Computed values

| crystal | symmetry | system | method | remark | substitutional energy [eV] |
|---|---|---|---|---|---|
| Zr6RhSn | Pm-3, cubic | Au_{Rh}, substituted fraction x = 1/4 | TM | doubtful: it includes the strain energy of another functional's geometry | -0.34 |
| RuP3 | P-1, triclinic | Te_{P} (site 4 of 6), substituted fraction x = 1/36 | r2SCAN | - | 3.08 |
| rock-salt GaTe | Fm-3m | Zn substituting for Ga, 1 in 27 | vdW-DF3-opt2 | doubtful | -0.14 |
| rock salt zirconium mononitride | - | C_{N}, substituted fraction x = 1/16 | LDA | doubtful: it includes the strain energy of another functional's geometry | 2.58 |